Compound & Symmetry & Case & Theory & Remark & Result \\
\hline
orthorhombic Ir1 P1 Ti1 & Pnma & P$_\text{Ti}^{0}$ defect, 24-atom cell, chemical potentials of the pure elements & N12 & doubtful: it includes the strain energy of another functional's geometry & formation energy E$_f$ 3.88 eV \\
tetragonal Ag8 Ge1 & I4/mmm & (1 0 0) slab, 8.6 Å thin film & DFT-HSE06 & - & workfunction 4.17 eV \\
trigonal Hf4 Se7 Te1 & P3m1 & Cl$_\text{Se}$ defect (site 4 of 7), on 1 of 21 sublattice sites & r²SCAN+D3(BJ) & - & a 3.754 Å; c lattice constant 25.16 Å; avg. dopant–NN distance (3 neighbors) 2.704 Å; ΔV/V (per-atom volumes) -0.573 % \\
orthorhombic Cu1 Ga1 O4 Pd1 & Imma & Ga$_\text{Cu}^{0}$ defect, 28-site supercell & DFT-r2SCAN & doubtful: the moment doesn't fit the electron count, so bands are partly filled on this k-mesh & total spin moment m$_s$ of the cell 1.886 μB; largest atomic spin magnetic moment 0.449 μB \\
L12 FePd$_3$ & - & Sb$_\text{Fe}$ defect, 25% Sb-doped & DFT-HSE06 & - & density of states N(E) averaged over approximately E$_F$ ± 0.4 eV 0.361 states/eV per atom; spin polarization ratio near the Fermi energy -25.16 %; total spin moment m$_s$ of the cell 13.41 μB; largest atomic spin magnetic moment 3.876 μB \\
rhombohedral Mg1 Te1 & R3m & Bi$_\text{Te}$ defect (site 1 of 3), on 1 of 21 sublattice sites & DFT (LDA) & - & total spin moment m$_s$ of the cell 0.953 μB; largest atomic spin magnetic moment 0.264 μB \\
Pd2Ga3 & C2/m & - & DFT-r2SCAN & - & average volume per atom 16.2 Å³/atom \\
9R-BaRuO3 & R-3m & Zn substituting for Ru (site 2 of 2), 1 in 6 & r²SCAN+SOC & - & density of states N(E) averaged over approximately E$_F$ ± 0.4 eV 0.585 states/eV per atom \\
hexagonal B1 C1 Na1 & P6$_3$/mmc & (11$\bar{2}$0) slab, 5.6 Å thin film & DFT (LDA) & - & E$_{vac}$ − E$_{CBM}$ 2.23 eV \\
FeNi2 & I41/amd & - & MACE-MPA-0 (machine-learned potential) & - & C$_{44}$ 124.1 GPa; Poisson's ratio (Voigt–Reuss–Hill average) 0.293; v$_L$ (polycrystal) 6.119 km s⁻¹; v$_t$ (polycrystal) 3.310 km s⁻¹; Debye temperature derived from elastic moduli 490.3 K \\
hexagonal Al1 C2 Nb2 W1 & P6$_3$mc & Va$_\text{C}^{0}$ defect (next to 6 Nb), 48-atom cell, chemical potentials of the pure elements & DFT-r2SCAN & doubtful & formation energy E$_f$ 1.52 eV \\
orthorhombic Li3 Nb1 O4 & Pmn2$_1$ & (1 1 0) slab, 8.5 Å thin film & mBEEF & - & E$_{vac}$ − E$_{VBM}$ 6.88 eV \\
monoclinic Cl4 Cs2 O2 U1 & C2/m & Va$_\text{Cl}^{0}$ defect, 36-site supercell & DFT-PBEsol & - & total spin moment m$_s$ of the cell 1 μB; largest atomic spin magnetic moment 0.355 μB \\
monoclinic Bi1 Cu1 Mn1 Se3 & P2$_1$/m & - & DFT-HSE06 & not the ground state & theoretical VBM–CBM gap 0.76 eV \\
rhombohedral Bi2 Cs1 K2 Li1 Rb2 & R$\bar{3}$m & - & DFT-r2SCAN & - & formation energy from the elements -0.53 eV/atom \\
orthorhombic Mg3 O7 Zn4 & Imm2 & - & LAK & - & theoretical width of the largest electronic gap close to E$_F$ 2.346 eV; theoretical ε(lowest unoccupied) − ε(highest occupied) 2.346 eV \\
scheelite-type CaMoO$_4$ & I4$_1$/a & Lu$_\text{Ca}$ defect, 25% Lu-doped & r²SCAN+rVV10 & - & total spin moment m$_s$ of the cell 1 μB; largest atomic spin magnetic moment 0.241 μB \\
monoclinic Ag1 As4 Cu1 Na10 & P2/m & - & WC & - & m$_h$* (harmonic average over directions) 0.489 m_0 \\
Mn2FeAl & F-43m & neutral Al vacancy, 32-atom cell, from the pure elements & r²SCAN+rVV10 & - & formation energy E$_f$ 2.57 eV \\
monoclinic Ce1 Ru1 Sn1 & C2/m & (0 1 0) slab, 9.5 Å thin film & DFT-PBEsol & - & specific surface energy 1.30 J m⁻² \\
orthorhombic Au7 Ga2 Zn2 & Imm2 & (0 1 0) slab, 12.4 Å thin film & HISS & doubtful: it includes the strain energy of another functional's geometry & specific surface energy 0.68 J m⁻² \\
tetragonal Pt1 Rh2 & I4/mmm & (0 0 1) slab, 11.5 Å thin film & PET-OMAD-S (machine-learned potential) & - & specific surface energy 2.83 J m⁻² \\
Cu2HgSiS4 & Pmn21 & Hf substituting for Hg, 1 in 4 & evGW0@PBEsol & - & theoretical width of the largest electronic gap close to E$_F$ 1.099 eV; theoretical ε(lowest unoccupied) − ε(highest occupied) 1.099 eV \\
Y6MnSn2 & P-62m & (10-10) surface, 14.0 Å film & HISS & - & density of states N(E) averaged over approximately E$_F$ ± 0.2 eV 0.465 states/eV per atom; spin polarization ratio near the Fermi energy -77.27 %; largest atomic spin magnetic moment 4.531 μB \\